Computed values

Compound, Theory, Remark, "Vertical distance of Sb above the outermost atomic plane, charge +1 [Å]", Bader charge of Sb for the defect in charge state +1 [e], Total magnetic moment (spin only) in charge state -1 [μB], "d_NN(Sb–Sn), q = -1 [Å]", Bader charge of Sb for the defect in charge state -1 [e]
antimony atom replacing selenium in a free-standing 1T-SnSe2 monolayer, DFT-HSE06, "such sites, shapes and spins missed their lab check", 0.36, 0.60, 0.0, 2.84, -0.08